A Cl atom (in Cl3HMoO2; bonded to Mo) of the adsorbed product of the step O-MoCl4* + H2O2 → O-MoCl3(OOH)* + HCl (earlier: MoCl5 binds at O-H and loses Cl as HCl) on α-cristobalite SiO2(101) with 4.9 Q³ silanols/nm² (θ = 0.61 nm⁻²) was studied in HSE06 ΔSCF on r2SCAN+rVV10 geometries (remark: not checked against measurements; the product may have lower forms), where its Cl 2p3/2 binding energy minus that of Cl bonded to H in gaseous HCl equals -2.38 eV. Within PBEsol ΔSCF on r2SCAN+rVV10 geometries, a Cl atom (bonded to Zr; one of 3 alike) of intact adsorbed ZrCl4 on fluorinated (-111) surface of monoclinic HfO2 with 18.3 F atoms per nm² (θ = 0.76 nm⁻²) (remark: not checked against measurements; the surface is metastable, as it has a lower form; partly dissociated, with a bond stretched by over 18%) is found to have a Cl 2p3/2 binding energy minus that of Cl bonded to Zr in gaseous ZrCl4 of -1.34 eV. Within r2SCAN ΔSCF on r2SCAN+rVV10 geometries, a Cl atom (bonded to W, and to Ti of the surface; one of 4 alike) of intact adsorbed WCl5 on clean TiN(100) slab (θ = 0.86 nm⁻²) (remark: not checked against measurements) is found to have a ΔBE(Cl 2p3/2) vs. Cl bonded to H in HCl(g) (adsorbate-free surface work function Φ added) of -5.49 eV, a Cl 2p3/2 BE shift, initial-state part (adsorbate-free surface WF added, reference: Cl bonded to H in gas-phase HCl) of -1.69 eV and a Cl 2p3/2 BE shift due to final-state effects, referenced to Cl bound to H in HCl vapor (WF of the adsorbate-free surface added to the BE) of -3.80 eV.